Relaxed structures from a DFT study of an Al vacancy near the interface of Si3N4 on the polar faces of Al0.25Ga0.75N

They can include metastable forms and reference structures, such as a clean host or a free molecule. Learned potentials proposed many of the starting structures, and made any amorphous part.

A periodic cell (Al39Ga110H42N292Si100, charge +1), relaxed in HSE06:
583
Lattice="11.0371 11.4701 0 -11.9201 11.4701 0 -0.3003 -0.2072 23.7841" pbc="T T T"
H -4.181 10.309 0.02
H 7.259 10.333 0.016
N 0.028 6.636 0.53
N -1.733 12.683 0.497
N 9.743 12.676 0.468
N -0.42 18.093 0.555
N -2.314 4.412 0.676
N -2.763 15.884 0.691
N 0.739 3.524 0.83
N -0.927 9.689 0.833
N -7.187 11.074 0.764
N 4.291 11.083 0.775
N -4.94 13.452 0.809
N 6.532 13.459 0.814
N -8.104 14.186 0.824
N -5.849 16.5 0.759
N 5.636 16.499 0.773
N 1.667 20.363 0.843
N -1.372 21.155 0.818
N -3.184 7.373 0.919
N -6.25 8.034 0.918
N 5.226 8.049 0.908
N 2.106 8.914 0.85
N 3.368 14.195 0.855
N 0.28 15.009 0.872
N -3.634 18.843 0.914
N 3.082 5.812 0.956
N -4.017 10.418 1.008
N 7.454 10.428 1.001
N -10.299 11.884 0.954
N 1.171 11.908 1.017
N 2.64 17.257 1.006
Ga -3.192 13.979 1.248
Ga 8.289 13.972 1.239
Al 0.392 1.68 1.349
Ga -1.349 7.862 1.329
Al -2.24 10.976 1.321
Al 9.238 10.973 1.309
Ga -1.797 19.334 1.329
Ga 2.564 4.098 1.447
Ga -0.536 4.875 1.389
Ga -3.655 5.574 1.442
Al 4.745 6.275 1.441
Ga 1.773 7.059 1.369
Al 0.822 10.198 1.436
Ga -5.397 11.739 1.411
Ga 6.084 11.751 1.427
Ga -8.572 12.362 1.426
Ga 2.914 12.371 1.449
Al -0.059 13.175 1.396
Ga -6.253 14.663 1.384
Ga 5.228 14.669 1.409
Ga -4.107 17.046 1.441
Ga 1.329 18.518 1.394
Al 0.383 21.656 1.419
Ga -4.505 8.628 1.541
Ga 6.973 8.637 1.535
Ga -7.594 9.326 1.49
Ga 3.887 9.336 1.495
Ga 2.101 15.557 1.505
Ga -1.009 16.348 1.454
Al 4.307 17.733 1.468
N -2.26 10.946 3.242
N 9.212 10.946 3.226
N 0.344 1.76 3.267
N -0.527 4.852 3.303
N -1.387 7.848 3.293
N 0.849 10.085 3.345
N -0.098 13.269 3.336
N -3.157 13.989 3.269
N 8.335 13.993 3.251
N -6.285 14.792 3.343
N -1.841 19.322 3.277
N 0.407 21.545 3.327
N 2.558 4.058 3.395
N -3.665 5.55 3.368
N 4.802 6.338 3.362
N 1.718 7.121 3.367
N -4.539 8.613 3.45
N 6.933 8.619 3.444
N -7.591 9.32 3.415
N 3.885 9.329 3.421
N -5.411 11.666 3.359
N 6.072 11.68 3.376
N -8.441 12.423 3.374
N 3.042 12.434 3.401
N 5.192 14.798 3.372
N -1.044 16.324 3.401
N -4.134 17.024 3.365
N 4.371 17.797 3.39
N 1.281 18.581 3.372
N 2.066 15.523 3.482
Ga -2.285 4.29 3.947
Al 3.023 5.833 3.907
Ga -0.944 9.65 3.932
Ga -10.249 11.915 3.906
Ga 1.235 11.928 3.91
Ga -1.845 12.719 3.94
Ga 9.642 12.717 3.934
Ga -4.959 13.475 3.902
Ga 6.543 13.488 3.925
Al 2.579 17.308 3.932
Ga -1.39 21.12 3.926
Ga 0.789 3.523 3.956
Ga -0.045 6.611 3.987
Ga -3.157 7.343 3.974
Al -6.273 8.081 4.012
Al 5.203 8.082 4.004
Al 2.13 8.857 3.996
Ga -4.041 10.434 3.958
Ga 7.445 10.438 3.961
Ga -7.151 11.139 4.025
Ga 4.336 11.146 4.038
Ga -8.041 14.223 3.974
Ga 3.436 14.232 4.01
Ga 0.273 15.049 4.043
Al -5.871 16.528 3.954
Al 5.637 16.529 3.982
Ga -3.599 18.819 3.955
Al 1.685 20.323 3.999
Ga -2.816 15.75 4.061
Ga -0.497 18.107 4.057
N 2.988 5.842 5.838
N -5.852 16.505 5.838
N -1.393 1.242 5.888
N 0.765 3.547 5.913
N -2.232 4.306 5.899
N -0.037 6.564 5.94
N -3.143 7.363 5.912
N -6.279 8.133 5.894
N 5.188 8.127 5.885
N -9.277 8.891 5.899
N 2.164 8.85 5.899
N -0.949 9.666 5.886
N 7.415 10.444 5.917
N -4.06 10.457 5.913
N -10.235 11.935 5.884
N 1.256 11.934 5.897
N -1.839 12.735 5.9
N -4.97 13.415 5.877
N 6.539 13.425 5.902
N -8.046 14.216 5.917
N 5.665 16.512 5.869
N 2.561 17.318 5.87
N -0.414 18.228 5.916
N -3.583 18.79 5.895
N -1.409 21.161 5.876
N -7.109 11.138 5.978
N 4.362 11.131 5.992
N 3.433 14.227 5.956
N 0.265 15.07 6.166
Ga -3.213 14.024 6.425
Ga -4.044 16.958 6.391
Ga 0.378 1.739 6.546
Ga -2.721 2.506 6.508
Ga 2.558 4.051 6.51
Al -0.5 4.804 6.518
Ga -3.602 5.561 6.498
Ga -6.693 6.332 6.519
Ga 4.76 6.322 6.501
Al 1.718 7.088 6.485
Ga -1.368 7.876 6.532
Ga -4.498 8.644 6.501
Ga 6.979 8.623 6.485
Al -7.568 9.38 6.516
Al 3.896 9.361 6.521
Ga -10.656 10.143 6.523
Ga 0.834 10.128 6.548
Ga -2.288 10.92 6.538
Ga 9.2 10.932 6.531
Al -5.38 11.678 6.52
Al 6.107 11.676 6.529
Ga -6.28 14.722 6.506
Ga 5.235 14.727 6.538
Al 1.275 18.601 6.46
Ga -1.788 19.34 6.482
Ga -8.477 12.431 6.55
Ga 3.018 12.431 6.581
Ga -0.076 13.096 6.618
Ga 2.193 15.565 6.601
N -0.783 15.713 6.8
N -0.795 15.836 8.07
N -4.05 16.999 8.349
N -0.481 4.787 8.415
N -3.64 5.554 8.435
N 1.737 7.08 8.376
N -4.519 8.625 8.446
N 6.957 8.613 8.433
N -7.528 9.335 8.412
N 3.933 9.317 8.412
N -5.37 11.683 8.425
N 6.106 11.677 8.436
N -3.152 13.963 8.382
N 1.336 18.567 8.376
N 0.422 1.698 8.521
N -2.711 2.503 8.452
N 2.617 4.002 8.473
N -6.632 6.316 8.482
N 4.843 6.305 8.46
N -1.364 7.906 8.474
N -10.626 10.186 8.513
N 0.861 10.159 8.52
N -2.261 10.906 8.487
N 9.208 10.925 8.489
N -8.489 12.467 8.517
N 2.999 12.458 8.543
N -6.283 14.747 8.467
N 5.222 14.745 8.497
N 2.257 15.472 8.532
N -1.822 19.402 8.451
N 0.005 13.084 8.554
Ga -2.732 15.746 8.939
Ga -2.269 4.309 9.029
Ga -0.029 6.595 9.024
Ga -3.154 7.356 9.017
Al -6.235 8.09 9.033
Al 5.234 8.078 9.018
Al -5.799 16.49 9.011
Ga -0.395 18.339 9.037
Ga -3.601 18.817 8.977
Ga -1.383 1.243 9.106
Ga 0.85 3.513 9.124
Al -5.351 5.028 9.058
Ga 3.033 5.802 9.084
Ga 2.169 8.83 9.111
Ga -9.28 8.899 9.108
Ga -4.046 10.402 9.083
Ga 7.434 10.399 9.08
Ga -7.154 11.143 9.06
Ga 4.332 11.114 9.071
Ga -1.834 12.685 9.098
Ga -4.938 13.465 9.061
Ga 6.564 13.457 9.096
Al -8.018 14.225 9.091
Al 3.523 14.199 9.132
Ga 2.623 17.291 9.122
Ga -0.911 9.681 9.191
Al -10.195 11.926 9.157
Al 1.315 11.859 9.193
Ga 0.563 14.845 9.156
Ga -1.361 21.209 9.187
N -0.005 6.634 10.947
N -3.125 7.377 10.925
N -6.255 8.082 10.919
N 5.225 8.072 10.905
N -2.661 15.775 10.855
N -5.757 16.463 10.908
N -0.438 18.096 10.905
N -3.563 18.837 10.887
N -2.271 4.308 10.952
N -5.336 4.992 10.952
N 2.984 5.833 11.03
N -4.037 10.408 11.043
N 7.442 10.397 11.045
N -7.199 11.047 10.998
N 4.281 11.031 11.011
N -1.839 12.756 11.032
N -4.858 13.453 11.031
N -8 14.233 10.991
N 3.489 14.216 11.024
N -1.399 1.289 11.05
N 0.832 3.491 11.122
N -9.286 8.804 11.072
N 2.19 8.793 11.077
N -10.222 11.916 11.081
N 1.266 11.9 11.103
N 6.614 13.439 11.067
N 0.412 14.945 11.107
N 2.544 17.306 11.055
N -0.911 9.749 11.209
N -1.353 21.219 11.202
Ga -0.498 4.859 11.528
Ga 4.806 6.257 11.543
Al -3.111 14.045 11.541
Ga -0.916 16.316 11.5
Ga -4.029 17.079 11.542
Al 0.366 1.704 11.643
Al -2.677 2.574 11.58
Ga -3.601 5.616 11.585
Ga -6.668 6.27 11.571
Ga -1.369 7.891 11.604
Ga -4.482 8.592 11.568
Ga 6.992 8.58 11.551
Al 3.939 9.247 11.601
Al -7.534 9.266 11.605
Ga -5.44 11.639 11.585
Ga 6.038 11.627 11.6
Al -0.075 13.149 11.642
Ga -6.233 14.696 11.612
Ga 5.256 14.691 11.649
Ga -1.828 19.372 11.592
Al 1.683 7.058 11.677
Ga -8.433 12.436 11.698
Ga 3.055 12.415 11.726
Al 1.259 18.54 11.68
Ga 2.616 4.051 11.777
Ga -2.339 11.016 11.755
Ga 9.136 11.027 11.76
Ga 2.203 15.516 11.796
Ga -10.523 10.119 11.868
Ga 0.954 10.094 11.88
H 0.252 1.498 13.22
H -0.206 12.979 13.218
H -8.209 12.589 13.279
H 3.266 12.576 13.305
N -2.953 14.417 13.343
N -2.528 2.944 13.384
N 5.031 6.088 13.44
N 6.984 8.257 13.435
N -5.811 11.498 13.416
N 5.664 11.496 13.432
N -1.099 16.661 13.417
N -0.674 5.195 13.453
N -3.393 5.766 13.498
N -6.458 6.102 13.465
N 1.395 7.151 13.546
N -1.483 7.81 13.495
N -4.494 8.274 13.452
N 4.062 8.675 13.549
N -3.818 17.224 13.452
N 0.953 18.626 13.537
N -1.925 19.268 13.478
N -7.417 8.688 13.553
N 2.954 4.279 13.653
N -6.339 14.608 13.717
N 5.143 14.609 13.745
N 2.52 15.75 13.665
N -9.904 9.829 13.81
N 1.577 9.827 13.818
N -2.886 11.474 13.794
N 8.587 11.473 13.806
H -0.011 4.53 13.879
Si -2.318 4.563 13.932
H -7.212 9.619 13.948
H 4.271 9.606 13.942
H -5.372 14.867 13.937
Si -2.746 16.029 13.904
H -0.439 15.997 13.855
Si -3.079 7.408 14.01
Si -5.984 7.615 14.048
Si 5.492 7.601 14.034
H 6.112 14.863 13.967
Si -3.523 18.867 13.994
Si -0.212 6.836 14.117
Si -0.65 18.304 14.107
Si -7.366 16.117 14.209
Si 4.12 16.122 14.229
H 0.459 2.646 14.308
Si 2.385 8.34 14.315
H 0.024 14.118 14.309
Si 1.946 19.818 14.314
H -2.148 10.986 14.353
H 9.328 10.984 14.361
Si -6.297 12.827 14.448
Si -4.511 11.198 14.484
Si 6.966 11.195 14.495
Si 5.181 12.822 14.468
Si -3.062 13.202 14.543
Si 8.41 13.198 14.57
N 0.562 3.389 15.008
N 0.121 14.87 15
Si 2.179 3.909 15.122
Si -10.576 10.603 15.108
Si 0.904 10.604 15.114
N -4.639 12.871 15.132
Si 1.741 15.379 15.131
N 6.834 12.859 15.158
N -10.384 12.273 15.376
N 1.092 12.278 15.379
N -0.799 10.654 15.529
N -1.242 22.124 15.524
N -2.268 4.314 15.597
N -2.701 15.789 15.568
N 5.688 7.655 15.745
N -3.013 7.858 15.714
N -1.808 13.313 15.746
N -8.543 14.217 15.699
N 2.932 14.217 15.713
N -3.459 19.312 15.701
N -1.367 1.839 15.765
N -5.788 7.662 15.756
N -4.885 10.188 15.783
N 6.594 10.179 15.789
N 4.225 11.95 15.776
N -7.248 11.952 15.761
N -0.387 6.789 15.867
N -7.218 16.31 15.94
N -0.831 18.251 15.855
Si -0.853 3.459 16.027
N -8.669 8.046 16.001
N 2.809 8.049 16.004
Si -1.294 14.932 16.019
N 4.259 16.311 15.958
Si -0.087 0.809 16.135
Si -0.534 12.28 16.135
Si -8.887 12.657 16.137
H -2.434 5.102 16.207
N 1.946 5.257 16.25
Si 2.586 12.656 16.151
H -2.887 16.571 16.179
Si -4.441 8.598 16.291
Si 7.035 8.586 16.287
N 1.504 16.728 16.254
Si -1.673 7.583 16.75
Si -7.105 7.935 16.748
Si 4.374 7.934 16.744
N -10.198 10.015 16.742
Si -2.118 19.046 16.742
N 1.285 10.024 16.75
Si -6.206 10.874 16.774
Si 5.272 10.869 16.781
Si -7.385 14.821 16.838
H -5.5 13.537 16.93
H 5.972 13.536 16.939
Si 4.089 14.821 16.854
Si 0.491 5.752 17.008
Si 0.047 17.221 17.007
Si 3.439 5.4 17.052
Si 2.994 16.872 17.063
Si -0.811 21.667 17.145
Si -0.366 10.202 17.151
Si -8.971 9.163 17.446
Si 2.51 9.164 17.449
N -7.24 9.584 17.37
N 4.243 9.579 17.375
N -0.409 4.217 17.469
N -0.856 15.685 17.464
N -6.23 13.838 17.578
N 5.244 13.838 17.59
H -4.67 6.056 17.697
H -5.111 17.52 17.693
N -1.182 8.918 17.788
N -9.328 12.834 17.78
N 2.144 12.837 17.794
N -1.628 20.383 17.779
N -0.143 0.312 17.856
N -2.079 6.433 17.943
N 4.054 6.708 17.949
N -0.59 11.789 17.857
N -2.52 17.898 17.938
N -4.4 8.778 18.005
N 7.077 8.77 18.003
N -5.08 11.599 18.031
N 6.394 11.596 18.037
N 3.606 18.182 17.955
N 3.496 4.012 18.055
N 3.046 15.484 18.067
H -9.889 12.099 18.181
H 1.585 12.1 18.196
N 0.601 6.752 18.439
N 0.157 18.22 18.438
H 8.3 13.618 18.52
H -3.188 13.619 18.553
Si -3.992 17.466 18.649
Si -3.55 5.998 18.652
Si -4.115 10.37 18.732
Si 7.362 10.364 18.73
Si -9.245 14.207 18.792
Si 2.227 14.208 18.807
Si -1.42 3.895 18.906
Si -1.86 15.365 18.907
N -1.829 2.213 18.969
Si -6.024 12.759 19.011
Si 5.455 12.757 19.019
N -2.269 13.684 18.978
N -3.127 4.435 19.205
Si -0.912 6.518 19.229
N -9.374 8.847 19.182
N 2.107 8.853 19.186
N -3.566 15.904 19.202
Si -1.356 17.985 19.227
Si -1.118 0.687 19.27
N 8.972 10.674 19.345
Si -1.557 12.159 19.279
N -2.505 10.679 19.354
Si -1.376 9.302 19.487
Si -1.818 20.769 19.48
Si -4.98 8.133 19.568
Si 6.495 8.129 19.568
Si 4.269 6.284 19.671
Si 3.825 17.757 19.678
N 1.305 3.037 19.823
Si 1.6 7.272 19.787
N -6.943 11.409 19.808
N 4.531 11.414 19.82
N 0.858 14.508 19.843
Si 1.153 18.74 19.791
N -0.548 4.983 19.931
N -0.99 16.453 19.934
N -8.098 13.765 19.968
N 3.371 13.771 19.985
N -6.5 16.381 20.029
N 4.973 16.382 20.037
N 2.56 5.867 20.124
N -3.986 6.867 20.099
N -6.587 7.934 20.12
N 4.888 7.931 20.121
N 2.115 17.339 20.134
N -4.427 18.335 20.098
N -1.587 7.78 20.169
N -4.841 9.761 20.17
N 6.632 9.757 20.169
N -5.523 13.96 20.226
N 5.95 13.961 20.235
N -2.03 19.247 20.165
Si -4.382 4.064 20.299
Si -4.818 15.532 20.298
N -0.031 9.898 20.434
Si -9.766 10.068 20.418
Si 1.714 10.072 20.424
N -9.786 11.795 20.351
N 1.689 11.801 20.371
N -0.473 21.363 20.429
Si 1.125 4.664 20.466
Si 0.678 16.135 20.483
Si -6.699 9.746 20.65
Si -8.153 12.205 20.649
Si -7.027 14.841 20.61
Si 4.447 14.843 20.625
Si 4.778 9.747 20.655
Si 3.323 12.211 20.665
Si 1.123 1.604 20.9
Si 0.678 13.079 20.924
H -0.832 22.173 20.947
N -0.495 0.94 20.992
H -0.39 10.706 20.955
N -0.939 12.413 21.008
Si -2.792 7.379 21.319
H 0.144 8.226 21.348
Si -3.234 18.848 21.318
N 0.691 7.367 21.398
N 0.243 18.835 21.407
H -0.305 19.692 21.354
N -8.344 9.894 21.512
N 3.135 9.898 21.521
Si -4.222 10.094 21.77
Si 7.257 10.095 21.767
N -4.143 4.331 22.039
N -3.548 11.748 22.034
N 7.926 11.75 22.009
N -4.581 15.799 22.039
N 0.768 4.831 22.18
N -1.941 6.032 22.21
N -3.285 8.745 22.178
N 8.194 8.746 22.173
N 0.321 16.302 22.198
N -2.384 17.504 22.219
N -5.953 10.154 22.253
N 5.525 10.157 22.256
H -4.355 12.295 22.349
H 7.116 12.306 22.3
N -7.861 12.414 22.327
N 3.611 12.421 22.345
N -7.423 15.116 22.264
N 4.054 15.118 22.281
Si -1.676 1.259 22.37
N 1.657 2.298 22.39
N -1.381 3.038 22.377
H -6.028 6.144 22.404
H 5.451 6.144 22.391
Si -2.115 12.731 22.386
N 1.206 13.772 22.422
N -1.822 14.509 22.401
Si -0.175 6.241 22.489
Si -0.621 17.71 22.508
Si -2.531 4.409 22.687
Si -2.973 15.882 22.699
Si -7.437 10.829 22.799
Si 4.044 10.836 22.808
Si -6.17 16.225 22.788
Si 5.31 16.224 22.801
Si 0.357 3.351 22.89
Si -8.511 13.884 22.888
Si 2.963 13.893 22.913
Si -0.09 14.829 22.923
H 1.872 8.698 23.614
H -1.273 9.466 23.594
H 1.432 20.139 23.608
H -1.718 20.932 23.58
H -3.536 7.327 23.693
H -6.52 7.87 23.682
H 4.955 7.897 23.673
H -3.988 18.793 23.688
